{"compound": "Si(100)-(2×1):H with one H on each dimer atom", "system": "etch step (*Ge)(*Si)(*SiH)SiH + HCl(g) → (*Ge)(*SiH)SiHCl + *SiH (HCl breaking the Si-Si back bond; Ge in place of one of the site's Si neighbours), 1.18 nm² surface cell", "method": "r2SCAN+rVV10", "zero-point energy contribution to the adsorption energy prior to reaction [eV]": 0.03}